Calculated properties

formula & symmetry & system & method & relative energy taking the P3m1 atomic ordering with 6% unlike-species pairs as zero [meV per atom] \\
\hline
trigonal ordered MoSe$_{1.5}$Te$_{0.5}$ & P3m1 & P3m1 configuration, 24% heteroatomic pairs & r2SCAN+D3(BJ) & 0.001 \\